Task: estimate the r2SCAN+rVV10 shifted to the HSE06 gap result for rhombohedral BaIn<sub>2</sub>P<sub>2</sub> (R-3m, no. 166).
Answer: theoretical absorption onset relative to the band gap 0.30 eV, direct absorption edge (α = 10 μm⁻¹) 2.04 eV, α at 589 nm (direct transitions only) 11 per μm and ideal solar cell efficiency η (thickness L = 0.5 μm, direct absorption) 18.8 %

Task: estimate the r2SCAN+U shifted to the HSE06 gap result for CeCrZrO6 (P42nm).
Answer: theoretical absorption onset relative to the band gap 0.02 eV, direct absorption edge (α = 10 μm⁻¹) 2.13 eV, α at 589 nm (direct transitions only) 8.3 per μm and ideal solar cell efficiency η (thickness L = 0.5 μm, direct absorption) 22.8 %